{"compound": "trigonal Zr2C", "space_group": "P-31m", "method": "PBEsol", "DOS within ~0.2 eV of EF [states/eV per atom]": 0.995}
{"compound": "AlTe", "space_group": "Fm-3m", "method": "HSE06", "DOS within ~0.2 eV of EF [states/eV per atom]": 0.425, "average Fermi velocity [10⁵ m/s]": 10.04}